Calculated properties

Calculations on Rh_W in a-W$_{39}$Si$_{23}$N$_{38}$ (averaged over sites) with r²SCAN (remark: not checked against measurements; a learned potential made the glass; sites were chosen for an easy hop of the host's atom) yield a barrier to hop into a neighbouring W vacancy of 1.28 eV.
With r2SCAN molecular dynamics, we obtain for one impact of a neutral 35 eV Ar atom on monolayer of MoS2 (incident along the normal, aimed at a point 0.1 Å from the middle of the widest gap between the top atoms, on a line that passes 1.73 Å from S at the top and 1.87 Å from S at the top, slab at 0 K) (remark: not checked against measurements; one trajectory, not a mean) a number of the slab's bonds left broken of 0.00.
With transition-state theory on optB88-vdW//r2SCAN+rVV10, we obtain for the reaction HfCl4 → HfCl3* + Cl* at a full inhibitor layer of (dimethylamino)trimethylsilane (bound by SiMe3(NMe2) → SiC3H9* + C2H6N*; 0.8 per nm²) on clean a-HfO$_{2}$ surface (surface cell area 1.19 nm², p = 10 Pa) (remark: not checked against measurements; from a constrained structure, not a true saddle; one patch of a glass that a learned potential made; the product can fall back, so it assumes a further step that takes 1 s; with estimated vibrations) a log10 of the net rate per site in s⁻¹, ignoring competing reactions (150 °C) of 2.4, a log10 of the net rate per site in s⁻¹, ignoring competing reactions (250 °C) of 2.0 and a log10 of the net rate per site in s⁻¹, ignoring competing reactions (350 °C) of 1.6.
With LDA, we obtain for Bi-doped monoclinic Hf$_{0.5}$Zr$_{0.5}$O$_{2}$ (P21/c) with Bi on 18.8% of cation sites and charge-compensating vacancies on 4.69% of O sites (zero pressure, one Hf$_{13}$Zr$_{13}$Bi$_{6}$O$_{61}$ SQS) (remark: not checked against measurements) a shortest edge of the pseudocubic cell of 5.168 Å, a middle edge of the pseudocubic cell of 5.187 Å and a longest edge of the pseudocubic cell of 5.350 Å.
Calculations on the band of the bend of NH bonded to two Si (the highest in wavenumber of 3 such; one mode per cell) at the reacting site after the step N-H* + SiMe2(NMe2)2 → N-SiMe2(NMe2)* + HNMe2 on (0001) surface of β-Si$_{3}$N$_{4}$ bearing 6.0 NH$_{2}$ and 6.0 NH per square nanometer (A$_{cell}$ = 1.5 nm²) with r2SCAN+rVV10 (remark: the product may have lower forms) yield a share of the named motion in the band of 79 %.
With DD-PBE0 on HSE06 geometries, we obtain for a Ga vacancy paired with F on the N site in α-GaN (charge +2, spin 3/2, about Cs symmetry, nucleus: Ga with 4 N at 1.93 to 1.94 Å, 1.93 Å from the atom with the most spin) (remark: a state with opposed spins is lower; the ground state is unsure; the isotropic part lacks core polarization) an isotropic ⁶⁹Ga hyperfine coupling a of -34.3 MHz and an axial ⁶⁹Ga hyperfine coupling b (A∥ = a + 2b) of -0.37 MHz.
With RPBE//r2SCAN+rVV10, we obtain for the reaction Si-H* + Si2H6 → Si-SiH3* + SiH4 (ligand exchange on a hydrogen-ended surface) on Si(100)-(2×1):H (one H per dimer atom) (lateral cell size 1.18 nm²) (remark: not checked against measurements) an activation barrier (from the adsorbed state) of 2.00 eV, a transition-state energy (relative to the separated reactants) of 2.39 eV, a reverse barrier (from the adsorbed products) of 2.31 eV and an overall barrier (largest rise from any state to a later one, desorption included) of 2.39 eV.
With HSE06 ΔSCF on r2SCAN+rVV10 geometries, we obtain for a C atom (in a molecule with no bond to the surface; bonded to H and 3 F) of intact adsorbed CHF3 on clean amorphous InGaZnO$_{4}$ (at a coverage of 0.86/nm²) (remark: not checked against measurements; one small patch, and a learned potential made the glass; less sure, as electrons probably drifted into a level that the hole pulls down) a core-level C 1s binding-energy shift (relative to C bonded to H and 3 F in gaseous CHF3) of -0.64 eV.